Simulation summary

Q: What does HSE06 + SOC give for holes in the valence band of orthorhombic strontium stannate in Pnma, no. 62?
A: The thermopower at 600 K for a doping level of 1e+18 cm⁻³ is 771 uV/K, the thermopower at 600 K for a doping level of 1e+19 cm⁻³ is 572 uV/K, the thermopower at 600 K for a doping level of 1e+20 cm⁻³ is 375 uV/K and the thermopower at 600 K for a doping level of 1e+21 cm⁻³ is 187 uV/K.

Q: What does r2SCAN give for SrY4Si3O13 in P63?
A: The wavenumber of the most intense infrared band is 935 1/cm, the infrared intensity I_IR of the strongest IR-active phonon is 4289 km/mol, the infrared intensity sum is 15858 km/mol and the maximum polar LO phonon wavenumber is 1017 1/cm.